1. interstitial O near the interface of SiO₂ on the polar faces of Al₀.₂₅Ga₀.₇₅N, 0.4 Å into the amorphous SiO2 from interface 2, the N face, (000-1), of Al0.25Ga0.75N against SiO2, bonded to 1 N + 1 Si at charge +1, bonded to 1 Al + 1 Ga + 1 Si at charge -2: HSE06 (remark: one site in one model; shallow levels aren't counted; includes a wider rearrangement of the stack) lowest-energy charge state with the Fermi level at the Al₀.₂₅Ga₀.₇₅N valence band edge 1 e, most stable defect charge when the Fermi energy is at the bottom of the Al₀.₂₅Ga₀.₇₅N conduction band -2 e